First-principles data

| Crystal | Space group | Theory | Surface energy γ [J m-2] | Work function [eV] |
|---|---|---|---|---|
| W7Mo4Tc2Pb | Cmcm | r2SCAN+rVV10, for its lowest face | 0.38 | 4.59 |